Task: estimate the DFT (r2SCAN) result for MgBe2F6 in C2.
Answer: atomic volume 12.8 Å³ per atom

Q: What does r²SCAN, static, by perturbation theory give for wurtzite cadmium sulfide in P63mc?
A: The powder average of the second-order non-linear coefficient d at zero frequency is 7.70 pm/V and the largest zero-frequency second-harmonic coefficient d for co-polarized fields is 14.04 pm/V.

Q: What does a learned potential, on a structure that the potential relaxed and DFT didn't give for Li2Mg2S3 in R-3m?
A: The volume after relaxation with a machine-learning interatomic potential instead of DFT is 16.16 Å³ per atom, the E_f (MLIP energy and geometry, not DFT-relaxed) is -1.639 eV atom⁻¹ and the energy relative to competing phases from a machine-learning potential, on a geometry optimized with the potential but not with DFT is 22 meV per atom.

Task: estimate the DFT (r2SCAN) result for Rb4WRe2O12 in P-3.
Answer: lowest zone-center optical phonon frequency 11 cm-1

Q: What does r²SCAN+rVV10 give for LaPtSi3 in I4mm?
A: The E_f is -0.89 eV atom⁻¹.

Q: What does DD-r²SCANH with spin-orbit coupling give for CdBrF in Pnma?
A: The DD-r2SCANH minimum direct gap minus fundamental gap is 0.00 eV.

Q: What does DFT (r2SCAN) give for CaMgAg in Pnma?
A: The crystallographic density D_x is 3.84 g cm⁻³, the energy relative to competing phases is -18 meV per atom, the atomization energy per atom is 2.49 eV atom⁻¹ and the density of states at the Fermi level is 0.50 per eV per atom.

Q: What does hybrid DFT (HSE06) give for RbCdSbTe3 in Cmc21?
A: The computed direct gap E_g^dir is 1.15 eV.

Task: estimate the r²SCAN+rVV10 with independent particles and HSE06's gap, at long wavelengths result for Bi4O7 in P-1 (gap: HSE06, wavelength: 589, thickness: 500).
Answer: n(0) (IPA) 2.41 and independent-particle birefringence Δn in the long-wavelength limit 0.077

Q: What does hybrid DFT (HSE06) give for aluminum tantalate in P-421m?
A: The computed direct gap E_g^dir is 4.37 eV.

Task: estimate the r²SCAN+D4 result for Ta2BSe2 in P63/mmc.
Answer: atomic volume 18.7 Å³ per atom

Q: What does DFT-PBEsol give for YPdIn2 in Cmcm?
A: The atomic volume is 21.4 Å³ per atom.

Task: estimate the crystal optics for second-harmonic generation (r²SCAN+rVV10's bands, shifted to HSE06's gap) result for LaBiNb2O8 in C2 (wavelength: 1064).
Answer: Δn(1064 nm) 0.216 and short-wavelength phase-matching limit of the SHG output 304 nm

Q: What does DFT (r2SCAN) give for marcasite iron disulfide in Pnnm?
A: The crystallographic density D_x is 4.93 g cm⁻³, the energy relative to competing phases is -94 meV per atom and the atomization energy per atom is 4.04 eV atom⁻¹.
In the lab, it shows a density of 4.89 g/cm³ (marcasite) and a cohesive energy of 3.92 eV per atom (marcasite).

Q: What does r²SCAN+rVV10 give for LiBiSe2 in Fdd2?
A: The atomic volume is 24.1 Å³ per atom.

Task: estimate the DFT (r2SCAN) result for Sm2VO4(PO4) in C2/m.
Answer: max. principal κ_L (300 K, BTE, r2SCAN) 9.23 W m-1 K-1, phonon mean free path at 50% cumulative lattice thermal conductivity at 300 K (BTE, r2SCAN) 44.1 nm, lattice contribution to the thermal conductivity at 300 K (directional average, single isotope per element, r2SCAN + BTE) 7.67 W m-1 K-1 and relative weight of four-phonon processes in the scattering of heat-conducting phonons at 300 K (r2SCAN Boltzmann transport) 6 %